Calculated properties

[DFT-r2SCAN] triclinic Sc2Fe [P-1]: B0 = 69 GPa
[PBEsol+DMFT at 600 K with a fixed double counting, paramagnetic] monoclinic Ca2NiC2 [C2/c]: band gap of the paramagnetic state from DMFT = 0.0 eV, mass renormalisation factor within DMFT = 1.03, DMFT-calculated electronic heat capacity coefficient per f.u. = 7.2 mJ/(mol K²), largest DMFT instantaneous on-site magnetic moment (z component) = 0.96 μB, largest screened local moment along one axis from paramagnetic DMFT = 0.00 μB
[AFQMC on cohesion (against r²SCAN+rVV10)] tetragonal Al2AsP [I-42d]: AFQMC correction to the cohesive energy = -0.09 eV/atom
[r²SCAN+rVV10] Sb2Se2S [R-3m]: cell volume per atom = 26.2 Å³ per atom